Calculated properties

## WMoS3Se, 2D sheet, +1% in-plane uniaxial strain perpendicular to the shortest lattice vector
r²SCAN results
hole effective mass mh* harmonically averaged over directions: 2.540 mₑ
strain energy: 1.211 meV per atom
2D uniaxial stress σ (positive in tension): 1.293 N/m

## S (C2221)
TASK results
hole effective mass mh* harmonically averaged over directions: 1.141 mₑ

## LiY2RuO6 (P21/c)
r²SCAN results
remark: doubtful
hole effective mass mh* harmonically averaged over directions: 2.282 mₑ

## Ca2SnO4 (I4/mmm)
TASK results
hole effective mass mh* harmonically averaged over directions: 1.303 mₑ

## Mo2S3Te, 2D sheet
DFT-LDA results
remark: doubtful
hole effective mass mh* harmonically averaged over directions: 0.766 mₑ

## Ca2MnS3 (P-3m1)
LDA+U results
remark: not the ground state
hole effective mass mh* harmonically averaged over directions: 0.491 mₑ
maximum site-projected spin moment: 4.598 Bohr magnetons

## ilmenite-type ZnSnO3 (R-3), -3% uniaxial strain parallel to [0001]
GGA-PBEsol results
hole effective mass mh* harmonically averaged over directions: 2.773 mₑ
strain energy: 5.669 meV per atom
longitudinal stress in uniaxial tension (+) or compression (−): -5.060 GPa

## Y3GaAl3P7 (R3m), with the lattice vectors of In3GaAl3P7
GGA-PBEsol results
remark: doubtful
hole effective mass mh* harmonically averaged over directions: 2.152 mₑ

## Li3GaN2 (Ia-3)
GGA-PBEsol results
hole effective mass mh* harmonically averaged over directions: 0.684 mₑ

## CaSnTeO6 (P312), uniaxial strain ∥ [1-100]: +3%, transverse dimensions constant
GGA-PBEsol results
hole effective mass mh* harmonically averaged over directions: 3.438 mₑ
strain energy: 8.019 meV per atom
longitudinal stress in uniaxial tension (+) or compression (−): 6.653 GPa

## C6H3Cl2NO2 (P21/m)
HSE06+D3(BJ) results
remark: doubtful
hole effective mass mh* harmonically averaged over directions: 4.331 mₑ

## Pb4H6Cl10Si4 (P-1)
r²SCAN+D3(BJ) results
remark: doubtful
hole effective mass mh* harmonically averaged over directions: 5.241 mₑ

## Zn2SeO (P-4m2)
MVS results
remark: doubtful
hole effective mass mh* harmonically averaged over directions: 0.698 mₑ

## KAgO2 (Pmmm)
r²SCAN results
hole effective mass mh* harmonically averaged over directions: 1.702 mₑ

## Tl3SeO4F (I4/mcm)
GGA-PBEsol results
hole effective mass mh* harmonically averaged over directions: 0.848 mₑ

## CaAgTeF (P4/nmm), -1% uniaxial strain along [001]
GGA-PBEsol results
remark: doubtful
hole effective mass mh* harmonically averaged over directions: 0.420 mₑ